Computed values

At the PET-OMat-S (machine-learned potential) level, Co1 P1 W1 (space group Pnma, #62) (+3% uniaxial strain parallel to [010]) shows an E_strained − E_unstrained of 7.041 meV per atom and a uniaxial stress (tension positive) of 6.506 GPa.
At the rigid-ion Morse (force field) level, cubic SrTiO3 (space group Pm-3m) (-1.2% uniaxial strain along [110]) shows an E_strained − E_unstrained of 1.417 meV per atom and a uniaxial stress (tension positive) of -3.158 GPa.
At the CHGNet 0.3.0 (machine-learned potential) level, ST12 germanium (+2.4% uniaxial strain parallel to [110]) (remark: doubtful: it relaxed to a cell whose proportions differ from the given one's by over 8%) shows an E_strained − E_unstrained of 0.511 meV per atom and a uniaxial stress (tension positive) of 0.371 GPa.
According to GFN1-xTB (tight binding), Al1 As2 Ga2 P1 (space group I-4m2, #119) (+1.5% [100] uniaxial strain, lateral dimensions fixed) has an E_strained − E_unstrained of 1.702 meV per atom and a uniaxial stress (tension positive) of 1.545 GPa.
According to MACE-MPA-0 (machine-learned potential), Mg1 Pb2 S1 Se2 (space group Immm, #71) ((010) in-plane biaxial strain of +3%) has an E_strained − E_unstrained of 15.89 meV per atom and a mean in-plane stress σ_∥ (positive = tensile) of 2.956 GPa.
At the GGA-PBE level, zirconia (space group P42/nmc, #137) ((001) in-plane biaxial strain of -1.2%) shows an E_strained − E_unstrained of 5.788 meV per atom and a mean in-plane stress σ_∥ (positive = tensile) of -6.618 GPa.
At the EAM (force field) level, Co1 Ni1 Pt1 (space group Imm2, #44) (+1.5% [100] uniaxial strain, lateral dimensions fixed) shows an E_strained − E_unstrained of 2.414 meV per atom and a uniaxial stress (tension positive) of 4.207 GPa.
According to rigid-ion Morse (force field), magnesium metasilicate (space group C2/m, #12) ((100) in-plane biaxial strain of -3%) has an E_strained − E_unstrained of 17.92 meV per atom and a mean in-plane stress σ_∥ (positive = tensile) of -9.461 GPa.
According to PET-OMAD-S (machine-learned potential), C2 N5 Ti5 V2 (space group R3m, #160) ((0001) in-plane biaxial strain of -1.5%) has an E_strained − E_unstrained of 6.520 meV per atom and a mean in-plane stress σ_∥ (positive = tensile) of -7.608 GPa.
At the RPBE level, Cl1 Na2 O8 P1 (space group P3, #143) (+3% uniaxial strain parallel to [0001]) (remark: doubtful: it relaxed to a cell whose proportions differ from the given one's by over 8%) shows an E_strained − E_unstrained of 1.241 meV per atom and a uniaxial stress (tension positive) of 0.621 GPa.
At the LDA level, Al3 As1 N1 P1 (space group P3m1, #156) (+2.4% [0001] uniaxial strain, lateral dimensions fixed) shows an E_strained − E_unstrained of 6.013 meV per atom and a uniaxial stress (tension positive) of 4.579 GPa.
At the SevenNet-0 (machine-learned potential) level, HgTe (space group P3221) (+1% biaxial strain in the (0001) plane, other dimensions held) shows an E_strained − E_unstrained of 0.843 meV per atom and a mean in-plane stress σ_∥ (positive = tensile) of 0.383 GPa.
According to PET-OMat-S (machine-learned potential), Al1 B1 N2 (space group R3m, #160) (+2% (0001) biaxial strain, out-of-plane dimension fixed) has an E_strained − E_unstrained of 11.39 meV per atom and a mean in-plane stress σ_∥ (positive = tensile) of 10.47 GPa.
According to LAK, C2 Li2 Pt1 (space group P-3m1, #164) (+1% uniaxial strain parallel to [11-20]) has an E_strained − E_unstrained of 0.140 meV per atom and a uniaxial stress (tension positive) of 0.318 GPa.
According to PET-OMat-S (machine-learned potential), Ge2 Ni1 Ru1 (space group P4/mmm, #123) (strained +1.8% in shear between [110] and [001]) has an E_strained − E_unstrained of 0.397 meV per atom and a shearing stress of 0.492 GPa.
According to PET-OMat-S+D3(BJ) (machine-learned potential), rutile tin dioxide (+3.6% (001) biaxial strain, out-of-plane dimension fixed) has an E_strained − E_unstrained of 32.58 meV per atom and a mean in-plane stress σ_∥ (positive = tensile) of 10.46 GPa.